[r2SCAN+rVV10 with HSE06 band edges] Pm-3m BaZrO3(110) on I-42d ZnSnAs2(110): E_v(BaZrO3) - E_v(ZnSnAs2) = -3.24 eV, E_c(BaZrO3) - E_c(ZnSnAs2) = 0.794 eV